First-principles data

Formula & Symmetry & Functional & Remark & net magnetization [μB per atom] \\
\hline
PbLi2TeO6 & R3 & r2SCAN+rVV10 & - & 0.00 \\
NbTiTe4 & P2/m & r2SCAN+D4 & - & 0.00 \\
Ta5Nb3O12 & P1 & HSE06 hybrid DFT & - & 0.00 \\
LuS2 & P4/nmm & r2SCAN+rVV10 & - & 0.00 \\
GaCsP2 & P2_1 & r2SCAN meta-GGA & - & 0.00 \\
ScGeTe3 & P2_1/m & r2SCAN+D4 & - & 0.00 \\
Ga2NiCu5S8 & I-4m2 & r2SCAN meta-GGA & - & 0.00 \\
Cd2AgBaNa2P3 & C222_1 & r2SCAN meta-GGA & - & 0.00 \\
K2C8(BH4) & R3m & DFT (PBEsol) & - & 0.00 \\
ZnMgSb2 & Pca2_1 & r2SCAN meta-GGA & - & 0.00 \\
LiNaKAs & R3m & DFT (PBEsol) & - & 0.00 \\
Ga2NiLa & Cmcm & r2SCAN meta-GGA & - & 0.00 \\
Zr4MoGe3 & P-31m & r2SCAN meta-GGA & - & 0.00 \\
InTl3Sb2Te2Se4 & P-3m1 & r2SCAN meta-GGA & - & 0.00 \\
NaNi2AlO6 & C2/m & r2SCAN meta-GGA & - & 0.00 \\
OsRu3Si4 & Im-3m & DFT (PBEsol) & - & 0.00 \\
Ta3SbS6 & P-62m & r2SCAN meta-GGA & - & 0.00 \\
TiCu2AcGd2LaO10 & P2_1 & r2SCAN+U & - & 0.00 \\
Mg2PdCu3 & P63/mmc & r2SCAN meta-GGA & - & 0.00 \\
HfBiSb & P4/nmm & r2SCAN+rVV10 & - & 0.00 \\
Pd2Cu5Be5 & P4/nmm & DFT (PBEsol) & - & 0.00 \\
Os3PaB & P6_3/mmc & r2SCAN+rVV10 & - & 0.00 \\
Zn5Hg3Se8 & Pm & r2SCAN meta-GGA & - & 0.00 \\
Co3Te8 & R-3 & r2SCAN+rVV10 & - & 0.08 \\
NiVO3 & R3c & r2SCAN meta-GGA & the magnetic order is undecided & 0.00 \\
NbBaO2N & P3_1 & r2SCANh & - & 0.00 \\
Ni3PtAl4 & P4/mmm & r2SCAN meta-GGA & - & 0.00 \\
Ti4Co3CaO12 & R3 & r2SCAN+U & the magnetic order is undecided & 0.45 \\
TiNiO4 & I4_1md & r2SCAN+U & - & 0.00 \\
Zn3CdSe4 & P6_3mc & r2SCAN+rVV10 & - & 0.00 \\
ThYH4 & I4_1/amd & DFT (PBEsol) & - & 0.00 \\
Zr3HfN4 & P-3m1 & r2SCAN meta-GGA & - & 0.00 \\